DFT results

rhombohedral Ge2 Pb1 Si1 [No. 160]
functional: PET-OMAD-S (machine-learned potential)
volume: 26 Å³/atom

C, sheet, bilayer, parallel stacking, C above a hollow site
functional: hybrid DFT (HSE06)
remark: doubtful
work function: 4.3 eV

S2 W1, sheet
functional: DFT (PBE)
electron affinity: 3.8 eV

tetragonal Al1 Cd2 Cu2 In1 Mn2 [No. 99], superlattice with 2/2 periodicity
functional: DFT (PBEsol)
remark: doubtful: differences from other cells or methods may come from unequal k-meshes, smearings or other settings
spin polarisation near the Fermi level: -22.33 %
largest spin moment on one atom: 3.159 μB

Ga2 Se1 Te1, sheet, bilayer, 0° twist, Te atop Se
functional: HSE06@PBE
remark: doubtful
electron affinity: 4.2 eV

S1 Se1 Ti1, sheet, bilayer, 0° twist, Se atop Ti
functional: DFT (r2SCAN)
remark: doubtful
work function: 5.6 eV

tetragonal Bi1 La4 O4 Sb1 [No. 129], superlattice with 2/2 periodicity
functional: DFT (PBEsol)
remark: doubtful
density of states within about 0.4 eV of the Fermi level: 0.175 states/eV per atom

monoclinic Pb2 S1 Se3 Sn2 [No. 6], superlattice with 4/4 periodicity
functional: rev-vdW-DF2
energy of formation: -0.5 eV/atom

InSe, sheet, two layers, turned 180°, Se over In
functional: DFT (r2SCAN)
ionization energy: 5.9 eV

orthorhombic B2 Co1 Fe1 [No. 51], superlattice with 1/1 periodicity
functional: DFT (PBE)
density: 7.201 g/cm³
mean distance to the nearest neighbour: 1.966 Å
lattice constant a: 3.006 Å
lattice constant b: 2.860 Å
lattice constant c: 7.318 Å
mean distance from Co to its 7 nearest neighbours: 2.118 Å

rhombohedral Ni3 S1 Se1 [No. 155], superlattice with 2/2 periodicity
functional: PET-OMat-S (machine-learned potential)
bulk modulus: 115 GPa

orthorhombic As1 Co1 Pd1 Sb1 [No. 25]
functional: DFT (PBEsol)
volume: 17 Å³/atom

S2 Sn1, sheet, bilayer, 180° twist, S on top of S
functional: DFT-LDA
ionization energy: 6.8 eV

Bi1 Sb1 Te3, sheet, double layer, interlayer rotation 180°, Te over a subsurface Te site
functional: PBE+D3(BJ)
binding energy of the two layers: 0.425 J/m²

Te2 V1, sheet, bilayer, parallel stacking, Te above a hollow site
functional: rev-vdW-DF2
net moment: 0.3 μB/atom

rhombohedral Hf1 S4 Se4 Sn3 [No. 166], superlattice with 2/2 periodicity
functional: DFT (r2SCAN)
energy of formation: -0.7 eV/atom

Cu3PdN [Pm-3m]
functional: DFT-LDA
density of states within about 0.4 eV of the Fermi level: 0.142 states/eV per atom

TaVC2 [P-6m2]
functional: DFT (PBE)
energy of formation: -0.1 eV/atom

rhombohedral Mg1 O6 Si1 Sn1 Zn1 [No. 146], superlattice with 1/1 periodicity
functional: DFT (PBEsol)
remark: doubtful
hole mass (harmonic mean over directions): 2.137 m_e

Bi2 S3, sheet, bilayer, 0° twist, S atop S
functional: rev-vdW-DF2
electron affinity: 5.5 eV

cubic SrZrO3 [No. 221]
functional: PBEsol+U
theoretical band gap: 3.3 eV

Sc2 Se1 Te2, sheet, bilayer, 0° twist, Te atop Se
functional: HSE03
remark: doubtful
ionization energy: 5.6 eV

tetragonal Ag1 Cl2 Na1 [No. 123], superlattice with 1/1 periodicity
functional: PET-MAD-S 1.6+D3(BJ) (machine-learned potential)
shear modulus (Hill average): 13.49 GPa
Young's modulus (Hill average): 36.51 GPa
Poisson's ratio (Hill average): 0.353
longitudinal speed of sound in a polycrystal: 3.886 km/s
transverse speed of sound in a polycrystal: 1.852 km/s
elastic Debye temperature: 223.8 K

monoclinic Cd1 Hg2 S4 Zn1 [No. 6], superlattice with 3/3 periodicity
functional: PET-MAD-S 1.6 (machine-learned potential)
volume: 24 Å³/atom

hexagonal Fe1 Ni1 Se1 Te1 [No. 187], superlattice with 2/2 periodicity
functional: DFT (PBE)
volume: 17 Å³/atom

orthorhombic C4 La1 Ni2 Y1 [No. 25], superlattice with 1/1 periodicity
functional: r2SCAN+rVV10
theoretical band gap: 0.0 eV

Ga1 In1 S1 Se1, sheet, bilayer, 0° twist, S atop Se
functional: HSE06@PBE
remark: doubtful
ionization energy: 5.8 eV

Ga1 In1 S2, sheet, bilayer, 0° twist, S atop In
functional: r2SCAN+D3(BJ)
remark: doubtful
electron affinity: 4.8 eV

Mn2RhCo [Fm-3m]
functional: RPBE
density of states within about 0.4 eV of the Fermi level: 0.710 states/eV per atom
spin polarisation near the Fermi level: 74.40 %
largest spin moment on one atom: 3.185 μB

hexagonal Se4 Ta1 W1 [No. 187]
functional: PBE+D3(BJ)
density: 9.172 g/cm³
mean distance to the nearest neighbour: 2.563 Å
lattice constant a: 3.350 Å
lattice constant c: 12.68 Å
mean distance from Se to its 3 nearest neighbours: 2.563 Å
expt.: W0.50Ta0.50Se2 (alloy, CdCl2 type, R-3m): density 8.999 g/cm³ (powder, X-ray density)

trigonal Co1 Ni1 Te4 [No. 164], superlattice with 2/2 periodicity
functional: DFT (PBEsol)
volume: 22 Å³/atom

orthorhombic Cu2 Ni1 Sn1 [No. 63]
functional: DFT (PBE)
density of states within about 0.4 eV of the Fermi level: 0.455 states/eV per atom